DFT (r2SCAN) predicts that the (Ga_In–N_O) defect complex in cubic In2O3 (charge state -1, at the In site with 6 O neighbors at 2.18 Å) (remark: such values missed their lab check) has an O 1s XPS binding energy shift from the pristine host (initial-state approximation, one atom 2.2 Å away from the defect center) of -0.62 eV, an O 1s XPS binding energy shift from the pristine host (initial-state approximation, one atom 2.3 Å away from the defect center) of -0.63 eV, an initial-state chemical shift of the O 1s binding energy with respect to the defect-free host, averaged over 2 atoms located 2.5 Å from the center of the defect of -0.44 eV, an O 1s XPS binding energy shift from the pristine host (initial-state approximation, one atom 3.1 Å away from the defect center) of -0.40 eV, an initial-state ΔE_B(O 1s), defective minus perfect crystal, for a single atom 3.4 Å from the defect centre (lower signed value of 2 site types there) of -0.56 eV and an initial-state O 1s core-level shift (CLS, binding-energy scale) from pristine bulk for one atom in the shell 3.4 Å from the defect center, higher in value of the shell's 2 site classes of -0.43 eV.

ωB97M-V//ωB97X-D3(BJ) predicts that gaseous Ta(SH)2⁺ (rearranged, cation of: bis(sulfanyl)tantalum) has a 2S+1 (ground state) of 1.

rev-vdW-DF2 gives solid W(iPr-amd)(C5Me5)(NtBu) (molecular crystal, SG Pnma, 4 f.u./primitive cell) (remark: this method missed its lab check on differences between like compounds; this functional's sublimation energies depend on the pseudopotentials) a static energy of sublimation ΔE_sub, phonons and molecular vibrations excluded of 132.6 kJ/mol, a sublimation enthalpy at 298 K, estimated as the static lattice energy magnitude minus 2RT of 127.6 kJ/mol, an intermolecular cohesive energy (molecules fixed in their crystal conformation) of 134.9 kJ/mol and a negative of the intramolecular strain energy in the crystal of -2.3 kJ/mol.

ωB97X-D3(BJ) predicts that the TS of the ligand exchange GeCl4(g) + Al(C2H5)3(g) → GeCl3CH2CH3(g) + Al(C2H5)2Cl(g) (S = 0 pathway) has an imaginary frequency magnitude of 150 cm⁻¹ and a Hirshfeld partial charge summed over the first reactant's atoms of 0.09 e.

r2SCAN+rVV10 predicts that one tin atom on an unsupported hexagonal BN monolayer with a 21.8° tilt boundary of five- and seven-membered rings, with N-N bonds (remark: this method missed its lab check) has an E_bind at the most favourable binding site, free-atom reference, positive when bound of 1.94 eV, an E_TS (through-sheet penetration, free atom = 0) of 2.10 eV, an E_f at the lowest-energy site (μ_Sn = bulk Sn) of 1.45 eV, a formation energy of the pass-through transition state, referenced to bulk Sn of 5.49 eV, a ΔE at the most stable site, relative to an adatom on the defect-free sheet of -1.39 eV and a saddle-point energy for permeation through the sheet, relative to an adatom on the pristine sheet of 2.65 eV.

rev-vdW-DF2 predicts that the band of the antisymmetric Si-N stretch of N bonded to Hf and two Si (mixed with the Hf-N stretch of N bonded to Hf and two Si; one mode per cell) at the reacting site after the step Hf(NEtMe)4 → Hf(NEtMe)3* + NEtMe* on bare (0001) surface of β-Si3N4 (1.5 nm² surface cell) (remark: the product may have lower forms) has a mean length of the bonds involved in the stretch of 1.763 Å.

HSE06 on r2SCAN geometries gives an O atom (bonded to 3 In; to 4 In without the defect; 3.50 Å from the defect) at interstitial H (charge +1; as a hydroxyl; nearest metals In at 2.7 Å, In at 2.8 Å, In at 2.8 Å, In at 3.0 Å and In at 3.0 Å) in In-Ga-O in the amorphous phase (In:Ga at. ratio 3:1) (remark: such values missed their lab check; a learned potential made the glass; includes a lasting rearrangement of the glass) a ¹⁷O quadrupole coupling constant (C_Q) of -3.89 MHz.

PBE0-D3(BJ)//ωB97X-D3(BJ) predicts that electron-impact dissociative attachment of MoO2Cl(NH2) gas forming MoOCl(NH2) and O⁻ (remark: not checked against measurements; a ground state's spin is unsure) has a thermochemical onset at 0 K of 4.89 eV.

rev-vdW-DF2 predicts that a CCHCHCC surface species on ScSi(010) with Sc and Si in the topmost layer (axis lengths c < a < b) has a q_ads (Bader) of -3.59 e, a ΔWF on adsorption, 1.16 nm² per adsorbate of 0.51 eV and a top harmonic vibrational frequency of the adsorbed species of 2938 cm⁻¹.

rev-vdW-DF2//r2SCAN+rVV10 gives the reaction [C2H3O2]* + Ru(EtCp)2 → EtCp* + [C2H3O2]Ru(EtCp) (Ru(EtCp)2 = bis(ethylcyclopentadienyl)ruthenium) at a full inhibitor layer of acetic acid (bound by AcOH + OH* → C2H3O2* + H2O; 0.7 per nm²) on methylated amorphous SiO2 (a model of SiOCH), with 2.8 Si-CH3 and 1.4 OH per nm² (1.45 nm² cell) (remark: not checked against measurements; a higher saddle may lie on the way; from a constrained structure, not a true saddle; one patch of a glass that a learned potential made; the slab may have a lower form) a transition-state energy relative to the separated reactants of 2.39 eV and an activation barrier from the adsorbed state of 3.01 eV.

DFT (r2SCAN) gives an O atom (bonded to 2 In and 1 Ga; 3.93 Å from the defect) at an O vacancy holding one H (charge -1; as H on metal; the missing O was bonded to 1 In and 2 Ga; nearest metals Ga at 1.5 Å, Ga at 1.7 Å, In at 2.7 Å, Zn at 3.1 Å and In at 3.5 Å) in amorphous In-Ga-Zn-O (In:Ga:Zn = 1:3:2) (remark: such values missed their lab check; a learned potential made the glass; metals trap two of the electrons, and in HSE06 such forms are almost never as stable as charge +1) a ¹⁷O quadrupole coupling constant (C_Q) of 5.56 MHz and an EFG asymmetry parameter η of 0.39.

optB88-vdW//r2SCAN+rVV10 predicts that the reaction [C2H3O2]* + MoCl5 → Cl* + [C2H3O2]MoCl4* at a full inhibitor layer of acetic acid (bound by AcOH → C2H3O2* + ½ H2; 7.2 per nm²), less one molecule per cell, on bare Pt(111) (1.67 nm² cell) (remark: not checked against measurements; the adsorbed precursor is ionized, so this holds only at about one per cell) has an activation barrier from the adsorbed state of 0.85 eV.

PBE0-D3(BJ)//ωB97X-D3(BJ) predicts that gaseous Ta(SH)2⁻ (triplet, anion of: bis(sulfanyl)tantalum) (remark: a ground state's spin is unsure) has an E_elec(S = 2) − E_elec(S = 1) of 0.13 eV.

CCSD(T)//ωB97X-D3(BJ) predicts that electron-impact dissociative attachment of BH2(OH2) gas forming BH(OH2) and H⁻ (remark: not checked against measurements; a structure keeps a stray imaginary mode; the neutral has a lower form) has a thermochemical onset at 0 K of 3.00 eV.

rev-vdW-DF2 predicts that the SiN(a) → N(a) + Si(a) dissociation step on the Ru(0001) facet (remark: this method missed its lab check) has a reaction barrier measured from the adsorbed reactant of 0.33 eV.

scalar-relativistic r2SCAN gives a single gas-phase pair of neutral O and Ne atoms (lowest-energy electronic solution found, head-on encounter, energy as E_CM) (remark: not checked against measurements) an apsis of the collision at 1000 eV of 0.2802 Å and an apsis of the collision at 3000 eV of 0.1554 Å.

harmonic transition-state theory on RPBE//rev-vdW-DF2 gives the surface reaction hfac(ads) + H2O2(ads) → Hhfac(ads) + OOH(ads) on Ir(111) (Hhfac: hexafluoroacetylacetone (enol), hfac: hexafluoroacetylacetonate) (remark: a lower minimum lies just before the saddle) a log10 of the forward rate constant in s⁻¹ at 200 °C, per site at unit coverages of 13.0, a log10 of the forward rate constant in s⁻¹ at 300 °C, per site at unit coverages of 13.1 and a log10 of the forward rate constant in s⁻¹ at 400 °C, per site at unit coverages of 13.1.

RPBE on rescaled r2SCAN geometries predicts that a freestanding 1.15 nm thick membrane with (111) surface orientation, made of cubic Al (Fm-3m) (5 layers of atoms, upper face decorated with ordered oxygen adatoms (7.3 nm⁻²), J ∥ [1-21], T = 300 K) (remark: not checked against measurements) has a ballistic conductance per unit width at E − E_F = -0.2 eV of 13.7 G₀/nm, a ballistic conductance per unit width at E − E_F = -0.1 eV of 13.5 G₀/nm, a ballistic conductance per unit width at E − E_F = +0.1 eV of 14.0 G₀/nm and a ballistic conductance per unit width at E − E_F = +0.2 eV of 14.2 G₀/nm.

PBE0-D3(BJ)//ωB97X-D3(BJ) gives gaseous SiHMe (name: hydrido(methyl)silicon) (remark: not checked against measurements) a vertical IE of 8.57 eV, an adiabatic ionization potential of 8.16 eV, a vertical EA of 0.76 eV and a first VDE of the corresponding monoanion of 0.88 eV.

HSE06 ΔSCF on r2SCAN geometries gives a Zn atom (neighbours O at 1.91, 1.96 and 2.00 Å; H at 1.70 Å; nearest metal Zn at 2.84 Å; 1.7 Å from the defect) at an O vacancy holding two H (charge +2; as one H on metal and a hydroxyl; the missing O was bonded to 1 In and 3 Zn; nearest metals Zn at 1.9 Å, Zn at 2.2 Å, In at 2.3 Å, Zn at 2.8 Å and Zn at 3.1 Å) in In-Zn-O in the amorphous phase (In:Zn at. ratio 1:5) (remark: not checked against measurements; a learned potential made the glass; without the cell's charged background, about 0.2 eV higher per unit of positive charge) a Zn 2p XPS binding energy shift vs. the mean over Zn atoms in the defect-free film of 0.39 eV.

DFT (r2SCAN) predicts that K_Ga in wurtzite GaN (net magnetization 2 μB (q = 0), 1 μB (q = -1)) (remark: the spin is unsure; this method missed its lab check) has an acceptor ionization energy (0/1-) of 0.71 eV and a charge-state transition level (0/1-) under the CBM of 1.65 eV.

B2GP-PLYP-D3(BJ)//ωB97X-D3(BJ) gives the gas-phase ion-pair formation e⁻ + InBr3(thf) → InBr2(thf)⁺ + Br⁻ + e⁻ (thf: tetrahydrofuran) (remark: not checked against measurements) a thermochemical onset at 0 K of 6.76 eV.

PBEsol on r2SCAN geometries predicts that the recoil ejection of O from the surface of initially bare TiN(100), then modified (N replaced by O: 5.6 per nm²) (PKA: O with 5 O–Ti bonds to the surface, depth from topmost atom: 0.16 Å, direction: outward normal, cell: 0.71 nm², temperature: 0 K) (remark: not checked against measurements) has an unrelaxed removal energy of neutral O (all atoms fixed) of 8.56 eV.

LAK on r2SCAN geometries gives an O atom (bonded to 3 In and 1 Ga; 3.60 Å from the defect) at interstitial H (charge -1; as a hydroxyl; nearest metals Zn at 2.4 Å, In at 2.7 Å, Zn at 2.8 Å, In at 2.9 Å and In at 2.9 Å) in low-density non-crystalline InGaZnO4 (mass density 5.24 g/cm³) (remark: such values missed their lab check; a learned potential made the glass; it may ionize in a larger cell; metals trap two of the electrons, and in HSE06 such forms are almost never as stable as charge +1) a ¹⁷O quadrupole coupling constant (C_Q) of -2.52 MHz.

r2SCAN-D4//ωB97X-D3(BJ) predicts that the gas-phase dissociative ionization e⁻ + ZrCl3(Me-amd) → ZrCl2(Me-amd) + Cl⁺ + 2 e⁻ (Me-amd: N,N'-dimethylacetamidinato) (remark: not checked against measurements) has a thermochemical onset at 0 K of 17.82 eV.

CCSD(T)//ωB97X-D3(BJ) gives the gas-phase negative-ion formation process TaH + e⁻ → H + Ta⁻ (remark: not checked against measurements; includes a large, rough spin-orbit shift; a ground state's spin is unsure; an atom's spin-orbit lowering may be too small) a thermochemical onset at 0 K of 2.38 eV.

DFT (r2SCAN) gives hexagonal SiC (P6_3mc) (4H phase, isotropic in-plane tensile strain in (0001), relaxed along the plane normal) an average in-plane true stress at 24% biaxial strain of 47.8 GPa and an average in-plane true stress at 26% biaxial strain of 46.7 GPa.

LC-ωPBE-D3(BJ)/SMD//B3LYP-D4 predicts that the wet-etch reaction in which aqueous F⁻ breaks the Ge-H bond of a Ge(SiH3)F2-H cluster modeling SiGe (extra explicit waters: 3, etchant: 1 M, mechanism: associative) (remark: this method missed its lab check; ωB97M-V's barriers for Ge and SiGe are far above those from measured etch rates) has an overall free-energy barrier ΔG‡ (25 °C, largest climb from the reactants or any earlier minimum) of 145.7 kJ/mol and a log10 k (Eyring, per bond, k in s⁻¹, 25 °C, 1 M etchant) of -12.7.

transition-state theory on r2SCAN+rVV10 predicts that the reaction N-H* + B2H6 → N-B2H5* + H2 on amorphous Si2N2O with 1.7 NH2, 3.4 OH and 3.4 NH per nm² (1.18 nm² cell, gas at 10 Pa) (remark: this method missed its lab check on sticking probabilities; a lower path may exist; its edge-sharing tetrahedra may be unusually reactive; one patch of a glass that a learned potential made; other bonds change too; the slab has a lower form; with estimated vibrations) has a log₁₀ of the net reaction rate per surface site (s⁻¹) at 150 °C, side reactions ignored of -9.9, a log₁₀ of the net reaction rate per surface site (s⁻¹) at 250 °C, side reactions ignored of -7.8, a log₁₀ of the net reaction rate per surface site (s⁻¹) at 350 °C, side reactions ignored of -6.4 and a log₁₀ of the net reaction rate per surface site (s⁻¹) at 450 °C, side reactions ignored of -5.3.

scalar-relativistic r2SCAN gives a single gas-phase pair of neutral Pd and Bi atoms (lowest electronic state found, classical scattering, repulsive part of the potential, Pd projectile on a stationary Bi target, lab-frame energy) (remark: not checked against measurements) a stopping cross section due to elastic nuclear collisions at 151 eV of 389 eV Å², a stopping cross section due to elastic nuclear collisions at 453 eV of 774 eV Å², a stopping cross section due to elastic nuclear collisions at 1509 eV of 1490 eV Å² and a stopping cross section due to elastic nuclear collisions at 4528 eV of 2500 eV Å².

ωB97M-V/C-PCM//B3LYP-D4 predicts that the aqueous cleavage of the Si-N bond of SiF3-N(SiH3)2 (a cluster model of silicon nitride) by water (helped by F⁻) (3 further explicit waters, etchant at 1 mol/L, a second alternative to the lowest path found, associative path) (remark: this method missed its lab check; rough, as a constrained structure stands in for a saddle; ωB97M-V's Si-N barriers are far below those from measured etch rates) has an overall free-energy barrier ΔG‡ (25 °C, largest climb from the reactants or any earlier minimum) of 70.3 kJ/mol.

r2SCAN ΔSCF on HSE06 geometries predicts that an O atom (bonded to 1 Al at 1.80 Å and 2 Hf at 2.01 to 2.27 Å; 4.9 Å from the defect's centre; 1.6 Å into the amorphous HfO2 from the interface) at an O vacancy (charge 0; 1.0 Å into the amorphous Al2O3 from the interface) in a stack of bilayer of a-HfO2 on top of a-Al2O3 (remark: atoms' shifts narrowly missed their lab check; one small model of the interface) has an O 1s BE shift (reference: mean peak position inside the amorphous HfO2, defect absent) of 0.04 eV.